Computed values

## bare Cu(111) surface, reaction [C4H7O2]* + Ru(EtCp)2 → EtCp* + [C4H7O2]Ru(EtCp)* (Ru(EtCp)2 = bis(ethylcyclopentadienyl)ruthenium) at a full inhibitor layer of butanoic acid (bound by nPrCOOH → C4H7O2* + ½ H2; 6.1 per nm²), lateral cell area 1.48 nm², under 10 Pa of gas
transition-state theory on rev-vdW-DF2//r²SCAN+rVV10 results
remark: not checked against measurements; a surface atom is drawn up, over an unknown barrier; from a constrained structure, not a true saddle; the final products' energy is unknown; with estimated vibrations
log10(net TOF / s⁻¹) at 150 °C, without competing reactions: -82.7
log10(net TOF / s⁻¹) at 250 °C, without competing reactions: -67.0
log10(net TOF / s⁻¹) at 350 °C, without competing reactions: -56.3

## disordered RuO₂ on Ru(0001) with an OH density of 3.8 nm⁻² (ruthenium native-oxide model), reaction [C4H9S]* + MoCl5 → Cl* + [C4H9S]MoCl4 at a full inhibitor layer of butanethiol (bound by BuSH + OH* → C4H9S* + H2O; 3.8 per nm²), lateral cell area 1.57 nm², under 10 Pa of gas
transition-state theory on r²SCAN+rVV10 results
remark: not checked against measurements; an unconfirmed saddle; its electronic state is in doubt; one patch of a glass that a learned potential made; with estimated vibrations
log10 of the backward rate constant (s⁻¹) at 400 °C: 9.5

## bare WC(0001), W-terminated, reaction Hf(NEtMe)4 → C12H31HfN4* + H* (by C-H scission; Hf(NEtMe)4 = tetrakis(ethylmethylamido)hafnium), lateral cell area: 0.88 nm²
RPBE//r²SCAN+rVV10 results
remark: not checked against measurements
reaction energy from the separated reactants to the adsorbed products, with the surface annealed: -0.05 eV

## Si0.5Ge0.5(100)-(2×1), with one H on each dimer atom, reaction Ge-H* + RuO4 → Ge-(RuO4·H)*, 1.22 nm² cell, gas at 10 Pa
transition-state theory on r²SCAN+rVV10 results
remark: this method missed its lab check on sticking probabilities; a lower, reacted state exists; one random arrangement of the alloy; with estimated vibrations
log10(net TOF / s⁻¹) at 150 °C, without competing reactions: 4.1
log10(net TOF / s⁻¹) at 250 °C, without competing reactions: 3.7
log10(net TOF / s⁻¹) at 350 °C, without competing reactions: 3.4
log10(net TOF / s⁻¹) at 450 °C, without competing reactions: 3.1

## hydroxylated monoclinic ZrO2(-111), with 4.5 bridging OH per nm², carrying the product of Ru(chd)(CO)3 → Ru(chd)(CO)2* + CO, H2 adsorbed, 1.33 nm² cell
r²SCAN+rVV10 results
closest approach of the molecule's H to any surface Zr atom: 3.35 Å
net Bader charge of the adsorbed molecule: 0.00 e

## pristine amorphous HfO₂, reaction O-[C3H9Si]* + Hf(NMe2)4 → O-Hf(NMe2)3* + [C3H9Si]NMe2 (Hf(NMe2)4 = tetrakis(dimethylamido)hafnium) at a full inhibitor layer of (dimethylamino)trimethylsilane (bound by SiMe3(NMe2) → SiC3H9* + C2H6N*; 0.8 per nm²), lateral cell area 1.19 nm², under 10 Pa of gas
transition-state theory on optB88-vdW//r²SCAN+rVV10 results
remark: not checked against measurements; one patch of a glass that a learned potential made; with estimated vibrations
log10(net TOF / s⁻¹) at 150 °C, without competing reactions: -2.5
log10(net TOF / s⁻¹) at 250 °C, without competing reactions: -3.4
log10(net TOF / s⁻¹) at 350 °C, without competing reactions: -4.2

## bare Ru(0001), reaction Cu(hfac)2 → C10HCuF12O4* + H* (by C-H scission; Cu(hfac)2 = bis(hexafluoroacetylacetonato)copper), 1.57 nm² cell
r²SCAN+rVV10 results
Bader partial charge on the reacting Ru atom in the transition-state structure: 0.11 e
Bader partial charge on the reacting C atom in the transition-state structure: -0.39 e
Bader partial charge on the reacting H atom in the transition-state structure: 0.01 e

## amorphous WO3 with 4.1 OH per nm² (a model of tungsten's native oxide), carrying the product of O-H* + MoCp2H2 → O-MoH2(C5H5)* + CpH, reaction MoH2(C5H5)* + H2 → MoH3* + CpH, lateral cell area: 1.46 nm²
r²SCAN+rVV10 results
remark: not checked against measurements; one patch of a glass that a learned potential made
reaction energy from the separated reactants to the separated products: 1.83 eV

## bare Pt(111) surface, HfCl4 adsorbed on a full inhibitor layer of butanal (bound by butanal → C4H7O* + ½ H2; 5.4 per nm²), lateral cell area 1.67 nm², under 10 Pa of gas
transition-state theory on optB88-vdW//r²SCAN+rVV10 results
remark: not checked against measurements; the adsorbed precursor has a lower state, perhaps behind a barrier; the reference layer relaxed to a lower form; with estimated vibrations
log10 of the equilibrium fractional coverage by the intact molecule at 250 °C, ignoring reactions: -8.6

## bare (100) face of TiN, MoCl5 adsorbed on a full inhibitor layer of p-toluidine (bound by toluidine → C7H8N* + ½ H2; 5.6 per nm²), less one molecule per cell,, lateral cell area: 1.78 nm²
transition-state theory on optB88-vdW//r²SCAN+rVV10 results
remark: not checked against measurements; each molecule is taken to wait as the bound ion; the adsorbed precursor is ionized, so this holds only at about one per cell; with estimated vibrations
Arrhenius E_des for intact molecular desorption at 400 °C: 1.21 eV
common logarithm of k_des in s⁻¹ for the molecularly adsorbed species leaving intact at 250 °C: 5.2
common logarithm of k_des in s⁻¹ for the molecularly adsorbed species leaving intact at 400 °C: 7.8
common logarithm of k_des in s⁻¹ for the molecularly adsorbed species leaving intact at 550 °C: 9.4

## amorphous MoO₃ with 4.1 OH/nm² (model of the native oxide on Mo), reaction C6H6N* + H2 → aniline + H* at a full inhibitor layer of aniline (bound by aniline + OH* → C6H6N* + H2O; 2.7 per nm²), lateral cell area 1.46 nm², under 10 Pa of gas
transition-state theory on HSE06-D3(BJ)//r²SCAN+rVV10 results
remark: r2SCAN+rVV10 missed its lab check on layers' densities and losses; a lower path may exist; a structure isn't fully relaxed; one patch of a glass that a learned potential made
Arrhenius Ea of the reaction from the adsorbed state at 250 °C: 1.99 eV
log10 of the first-order rate constant for reaction of the adsorbed species, in s⁻¹, at 250 °C: -9.4
log10 of the backward rate constant (s⁻¹) at 250 °C: -0.2
log10 of the reaction probability at 250 °C: -21.7

## dried amorphous SiO2, with strained, exposed Si and 1.4 free OH per nm², reaction Ru(EtCp)2 → RuC14H17* + H* (Ru(EtCp)2 = bis(ethylcyclopentadienyl)ruthenium) at a full inhibitor layer of aniline (bound by aniline → C6H6N* + H*; 1.4 per nm²), less one molecule per cell,, 1.45 nm² cell, gas at 10 Pa
transition-state theory on optB88-vdW//r²SCAN+rVV10 results
remark: not checked against measurements; an unconfirmed saddle; one patch of a glass that a learned potential made; the slab has a lower form; with estimated vibrations
log10 of the backward rate constant (s⁻¹) at 250 °C: -2.4
log10 of the reaction probability at 250 °C: -2.3